First-principles data

Within r2SCAN, an O atom (bonded to 2 In and 2 Zn; 2.68 Å from the defect) at interstitial H (charge -1; as H on metal; nearest metals Zn at 1.7 Å, In at 1.9 Å, Zn at 2.9 Å, In at 2.9 Å and In at 3.4 Å) in amorphous InGaZnO₄ with a low mass density of 5.53 g cm⁻³ (remark: not checked against measurements; a learned potential made the glass; usually not the lowest form at this charge; without the cell's charged background, about 0.2 eV higher per unit of positive charge; with the core hole its sign may differ) is found to have an O 1s binding energy shift in the initial-state approximation, relative to the O mean in the pristine film of 0.03 eV and an O 1s binding energy shift without final-state effects, relative to the same atom in the absence of the defect of -0.34 eV.